* the transition state of the gas-phase protolysis Pt(CH3)CpF2 + HF → PtCpF3 + CH4, singlet path: ωB97X-D3(BJ) breaking Pt–C bond length 2.63 angstrom, breaking-bond Pt-C MBO 0.28, breaking H–F bond length 1.68 angstrom, breaking-bond H-F MBO 0.10, d(Pt–F) of the forming bond 2.82 angstrom, Mayer bond order of the incipient Pt···F bond 0.10
* transition state of the gas-phase protolysis Pt(MeCp)(CH3)3 + HBr → Pt(CH3)3Br + MeCpH, singlet path; MeCpH: 1-methylcyclopentadiene: ωB97X-D3(BJ) breaking Pt–C bond length 2.39 angstrom, breaking-bond Pt-C MBO 0.95, breaking H–Br bond length 2.01 angstrom, breaking-bond H-Br MBO 0.38, d(Pt–Br) of the forming bond 3.77 angstrom, Mayer bond order of the incipient Pt···Br bond 0.09